Computed values

| formula | space group | theory | G-modulus [GPa] | elastic modulus (E) [GPa] |
|---|---|---|---|---|
| rhombohedral Pd3TeO6 | R-3 | DFT-r2SCAN | 85 | 219 |